With RPBE//rev-vdW-DF2, we obtain for MoOCl3 adsorbed on C2H5-precovered Mo(110) with 3.6 C2H5 per nm² (surface cell area 1.12 nm²) (remark: the same calculation in rev-vdW-DF2 missed its lab check on clean surfaces; it may split as it lands; an adsorbed state may be short-lived) a change in adsorption energy from the clean surface (positive if weaker) of 1.14 eV.

With rev-vdW-DF2, we obtain for SiH4 on Co/Si-terminated CoSi(100) with preadsorbed acac (2.6 nm⁻²) (1.56 nm² cell, acac: acetylacetonate) (remark: this method missed its lab check on clean surfaces; it may split as it lands; the clean surface's cell may differ in width) a change in adsorption energy from the clean surface (positive if weaker) of 0.31 eV.

With RPBE//rev-vdW-DF2, we obtain for SiH3Cl adsorbed on a silicon-terminated Mo3Si(110) slab precovered with 7.4 bromine atoms per nm² (surface cell area 1.35 nm²) (remark: the same calculation in rev-vdW-DF2 missed its lab check on clean surfaces; it binds differently on the clean surface) a change in adsorption energy from the clean surface (positive if weaker) of 1.02 eV.

Calculations on N2H4 adsorbed on Ir(211) precovered with 1.6 acac per nm² (1.82 nm² cell, acac: acetylacetonate) with RPBE//rev-vdW-DF2 (remark: the same calculation in rev-vdW-DF2 missed its lab check on clean surfaces; the layer rearranges into a higher form than its reference, and a lower one may exist; the layer has a lower arrangement that the search missed; the search may have missed a lower arrangement of the layer; the clean surface's cell may differ in width) yield a change in adsorption energy from the clean surface (positive if weaker) of -0.25 eV.

Calculations on NO(ad) on a Ru(0001) slab preloaded with 2.5 acac ligands per nm² (1.59 nm² cell, acac: acetylacetonate) with r2SCAN+rVV10//rev-vdW-DF2 (remark: the same calculation in rev-vdW-DF2 missed its lab check on clean surfaces; the clean surface's cell may differ in width) yield a change in adsorption energy from the clean surface (positive if weaker) of 0.10 eV.

Calculations on CHOH(ad) on a Rh(111) slab preloaded with 1.3 acac ligands per nm² (1.57 nm² cell, acac: acetylacetonate) with r2SCAN+rVV10//rev-vdW-DF2 (remark: the same calculation in rev-vdW-DF2 missed its lab check on clean surfaces; the slab's lower magnetic state isn't used; the clean surface's cell may differ in width) yield a change in adsorption energy from the clean surface (positive if weaker) of -0.30 eV.

Calculations on SiH3SiH2 adsorbed on Si-terminated IrSi(011) (axes b < a < c) precovered with 2.5 CH2CHCH2 per nm² (surface cell area 1.57 nm²) with rev-vdW-DF2 (remark: this method missed its lab check on clean surfaces; an adsorbate has partly split) yield a change in adsorption energy from the clean surface (positive if weaker) of 0.41 eV.

Calculations on CH3-precovered (7.8 nm⁻²), Si-terminated NbSi2(10-12) with adsorbed SiH2I2 (surface cell area 1.53 nm²) with r2SCAN+rVV10//rev-vdW-DF2 (remark: the same calculation in rev-vdW-DF2 missed its lab check on clean surfaces; the surface itself rearranges; an adsorbed state may be short-lived; it may split as it lands; an adsorbate has partly split; may include a further rebuilding of the surface; it binds differently on the clean surface) yield a change in adsorption energy from the clean surface (positive if weaker) of 1.22 eV.

With optB88-vdW//rev-vdW-DF2, we obtain for the AlCl3 adsorbate on the Al3Sc(111) slab with mixed Al–Sc termination and a pre-existing I adlayer of 5.2 atoms/nm² (surface cell area 1.16 nm²) (remark: the same calculation in rev-vdW-DF2 missed its lab check on clean surfaces; it binds differently on the clean surface) a change in adsorption energy from the clean surface (positive if weaker) of 0.73 eV.

Calculations on SiH3SiH2SiH2 adsorbate on delta-Ni2Si(100) indexed with b < a < c, Ni termination, precovered with Si at 13.4 nm⁻² (surface cell area 1.05 nm²) with rev-vdW-DF2 (remark: this method missed its lab check on clean surfaces; the surface itself rearranges; an adsorbate has partly split) yield a change in adsorption energy from the clean surface (positive if weaker) of 2.62 eV.

Calculations on AlCl3 adsorbed on Al-terminated θ-CuAl2(001) precovered with 6.8 I per nm² (1.46 nm² cell) with r2SCAN+rVV10//rev-vdW-DF2 (remark: the same calculation in rev-vdW-DF2 missed its lab check on clean surfaces; the surface itself rearranges; it binds differently on the clean surface) yield a change in adsorption energy from the clean surface (positive if weaker) of 0.97 eV.

With r2SCAN+rVV10//rev-vdW-DF2, we obtain for WOCl4 on the Si-terminated tetragonal WSi2(112) surface at an initial O coverage of 12.1 atoms/nm² (surface cell area 1.24 nm²) (remark: the same calculation in rev-vdW-DF2 missed its lab check on clean surfaces; the surface itself rearranges; it may split as it lands; an adsorbed state may be short-lived; may include a further rebuilding of the surface; the clean surface was searched harder than the layer; it binds differently on the clean surface) a change in adsorption energy from the clean surface (positive if weaker) of 0.85 eV.

With rev-vdW-DF2, we obtain for SiH3SiHSiH3 adsorbed on Ni/Si-terminated NiSi(111) precovered with 0.6 iPr-dad per nm² (1.54 nm² cell, iPr-dad: 1,4-diisopropyl-1,4-diazabutadiene) (remark: this method missed its lab check on clean surfaces; the clean surface's cell may differ in width) a change in adsorption energy from the clean surface (positive if weaker) of -0.04 eV.

With rev-vdW-DF2, we obtain for atomic H adsorbed on Si-terminated CoSi2(111) precovered with 3.4 acac per nm² (1.49 nm² cell, acac: acetylacetonate) (remark: this method missed its lab check on clean surfaces; the surface itself rearranges; the layer rearranges into a lower form than its reference; the clean surface's cell may differ in width) a change in adsorption energy from the clean surface (positive if weaker) of 0.11 eV.

With optB88-vdW//rev-vdW-DF2, we obtain for SiH2I2 adsorbed on Si-terminated TaSi2(10-12) precovered with 3.9 N(CH3)2 per nm² (1.53 nm² cell) (remark: the same calculation in rev-vdW-DF2 missed its lab check on clean surfaces; an adsorbed state may be short-lived; it may split as it lands; it binds differently on the clean surface) a change in adsorption energy from the clean surface (positive if weaker) of 0.61 eV.